Simulation summary

| compound | system | theory | remark | ¹⁷O QCC (C_Q) [MHz] | electric-field-gradient (EFG) asymmetry η |
|---|---|---|---|---|---|
| a-InGaZnO4 | O atom (bonded to 2 In, 1 Ga and 1 Zn at 1.86 to 2.40 Å), defect-free quenched configuration #5 | DFT (r2SCAN) | such values missed their lab check; a learned potential made the glass; the sign means little, as η is near 1 | -1.85 | 0.93 |